Computed values

SCAN predicts that Cr1 O4 Sn1 in Cmmm has a magnetic moment of 0.3 Bohr magnetons per atom.